{"formula": "Rb4BiPu3O12", "sg": "I4/mmm", "xc": "r²SCAN", "electron effective mass m* [m0]": 1.00}
{"formula": "K₂Ga₂Sb₂O₇", "sg": "No. 164", "xc": "r²SCAN", "electron effective mass m* [m0]": 0.81}
{"formula": "C₁₃H₁₃F₃N₂O₄S", "sg": "No. 2", "xc": "r²SCAN+rVV10", "electron effective mass m* [m0]": 4.10}
{"formula": "francium magnesium phosphide FrMg₄P₃", "sg": "No. 123", "xc": "r²SCAN+rVV10", "electron effective mass m* [m0]": 0.35}
{"formula": "Na2MnP2O7", "sg": "P-1", "xc": "r²SCAN+U", "electron effective mass m* [m0]": 0.50}
{"formula": "C11H16O8", "sg": "P21", "xc": "r²SCAN+rVV10", "electron effective mass m* [m0]": 11.00}
{"formula": "cesium sodium technetium chloride CsNaTcCl₆", "sg": "No. 163", "xc": "r²SCAN+rVV10", "electron effective mass m* [m0]": 17.00}
{"formula": "LiVTeO₆", "sg": "No. 163", "xc": "r²SCAN", "electron effective mass m* [m0]": 1.10}
{"formula": "Lu2MgFeO6", "sg": "P-1", "xc": "r²SCAN+U", "electron effective mass m* [m0]": 4.90}
{"formula": "Ag₃PS₄", "sg": "No. 218", "xc": "r²SCAN", "electron effective mass m* [m0]": 0.25}
{"formula": "potassium thallium copper chloride KTl₂CuCl₅", "sg": "No. 72", "xc": "r²SCAN+rVV10", "electron effective mass m* [m0]": 5.80}
{"formula": "NbO₂F", "sg": "No. 2", "xc": "r²SCAN", "electron effective mass m* [m0]": 1.10}
{"formula": "barium lanthanum indium selenide Ba₂LaInSe₄", "sg": "No. 10", "xc": "r²SCAN+rVV10", "electron effective mass m* [m0]": 0.51}
{"formula": "C₁₈H₁₈N₄NiO₆", "sg": "No. 2", "xc": "r²SCAN+rVV10", "electron effective mass m* [m0]": 7.00}
{"formula": "CaZn(AsO₄)F", "sg": "No. 15", "xc": "r²SCAN", "electron effective mass m* [m0]": 0.43}
{"formula": "strontium silver cadmium fluoride SrAgCdF₆", "sg": "No. 5", "xc": "r²SCAN", "electron effective mass m* [m0]": 18.00}
{"formula": "potassium vanadium fluoride KVF₆", "sg": "No. 148", "xc": "r²SCAN", "electron effective mass m* [m0]": 29.00}
{"formula": "lanthanum copper oxide LaCu₂O₄", "sg": "No. 15", "xc": "r²SCAN", "electron effective mass m* [m0]": 1.20}
{"formula": "calcium beryllium fluoride CaBeF₄", "sg": "No. 141", "xc": "r²SCAN", "electron effective mass m* [m0]": 0.61}
{"formula": "strontium indium fluoride Sr₂InF₇", "sg": "No. 14", "xc": "r²SCAN", "electron effective mass m* [m0]": 0.62}
{"formula": "TlSCN", "sg": "No. 57", "xc": "r²SCAN", "electron effective mass m* [m0]": 0.47}
{"formula": "PbBiInCl6", "sg": "P-31c", "xc": "r²SCAN+rVV10", "electron effective mass m* [m0]": 0.67}
{"formula": "BaCaCdP2", "sg": "Cmc21", "xc": "r²SCAN+rVV10", "electron effective mass m* [m0]": 0.40}
{"formula": "silver gallium chloride AgGaCl₄", "sg": "No. 82", "xc": "r²SCAN+rVV10", "electron effective mass m* [m0]": 0.48}